[r2SCAN meta-GGA] As dangling bond backed by two Ga and one As, near the Al₂O₃/As-terminated GaAs(001) interface, 1.2 Å into the GaAs from interface 1, the upper As-terminated (001) face of GaAs against Al2O3, total charge 0, reaction: among the atoms of As• + HCl, a step that breaks Cl-H and forms As-H (remark: one path at one site in one model; not checked against measurements): energy of the initial state relative to the neutral passivated site alone and a free H atom = -1.28 eV, energy of the final state relative to the neutral passivated site alone and a free H atom = -3.05 eV